DFT results

Al substituting for Ir at the Σ3 (112)[1-10] symmetric tilt grain boundary in IrAl with the CsCl structure (substituting on the most compressed Ir site, one antisite atom per 0.88 nm²) was studied in r2SCAN (remark: not checked against measurements), where its segregation energy from a substitutional site in bulk IrAl (negative if bound) equals -0.20 eV.
Si substituting for Al at the metastable form of the coincidence interface of IrAl(110) with O-terminated α-quartz SiO2(0001) (substituting for Al 0.3 Å from the interface plane, towards the SiO2, one solute atom per 1.27 nm², matched at 10:6 surface cells, rotated by 0°, SiO2 strained by 1.4% and -0.6%) was studied in r2SCAN (remark: not checked against measurements; an idealized interface, with no sites tried inside the SiO2; the partner has distorted; the clean interface may be only metastable; the host has moments that may be an artifact), where its segregation energy from a substitutional site in bulk IrAl (negative if bound) equals -1.27 eV.
Cl substituting for Al at the coincidence interface of IrAl(110) with Ta-terminated WC-type TaN(0001) (substituting on the most compressed Al site, one solute atom per 1.14 nm², matched at 9:16 surface cells, rotated by 5.9°, TaN strained by -0.4% and -4.2%) was studied in r2SCAN (remark: not checked against measurements; an idealized interface, with no sites tried inside the TaN), where its segregation energy from a substitutional site in bulk IrAl (negative if bound) equals 0.47 eV.